When BiRuNb in I4mm is calculated with r2SCAN+rVV10, the density is 10.40 g/cm³, the energy above competing phases is 106 meV/atom, the cohesive energy is 5.43 eV/atom and the states at Fermi level is 0.82 per eV per atom. When LuOI in P4/nmm is calculated with rev-vdW-DF2, the density is 7.74 g/cm³. We ran r2SCAN+rVV10 on AcRbTe2 in R-3m and found that its density is 5.47 g/cm³, its energy above competing phases is -118 meV/atom and its cohesive energy is 4.16 eV/atom. When IrLu2Li in Fm-3m is calculated with r2SCAN, the density is 11.79 g/cm³, the energy above competing phases is -51 meV/atom, the cohesive energy is 5.03 eV/atom and the states at Fermi level is 0.44 per eV per atom. We ran r2SCAN+rVV10 on CuP4Se3Cl in P21/c and found that its density is 3.53 g/cm³, its energy above competing phases is 18 meV/atom and its cohesive energy is 3.32 eV/atom. We ran r2SCAN on ZnCu3Ni in Cmmm and found that its density is 9.08 g/cm³, its energy above competing phases is 18 meV/atom, its cohesive energy is 3.64 eV/atom and its states at Fermi level is 0.34 per eV per atom. When IrSrLi2 in R-3m is calculated with r2SCAN, the density is 6.16 g/cm³, the cohesive energy is 3.00 eV/atom and the states at Fermi level is 0.47 per eV per atom. We ran r2SCAN+rVV10 on MgPbO3 in R-3 and found that its density is 7.69 g/cm³ and its cohesive energy is 4.52 eV/atom. We ran r2SCAN+rVV10 on huttonite (ThSiO4) and found that its density is 7.28 g/cm³, its energy above competing phases is -16 meV/atom and its cohesive energy is 7.43 eV/atom. In the lab, ThSiO4 (P21/c) shows a density of 7.1 g/cm³ (huttonite (monazite type), single crystal, natural mineral, specific gravity). When ThTl2F6 in P-62m is calculated with r2SCAN, the density is 7.98 g/cm³, the energy above competing phases is 0 meV/atom and the cohesive energy is 5.06 eV/atom. We ran r2SCAN on Sr3InRhO6 in R-3c and found that its density is 6.26 g/cm³, its energy above competing phases is -56 meV/atom and its cohesive energy is 5.13 eV/atom. We ran r2SCAN on Al8Co7 in P4/m and found that its density is 5.98 g/cm³, its cohesive energy is 4.61 eV/atom and its states at Fermi level is 0.301 per eV per atom.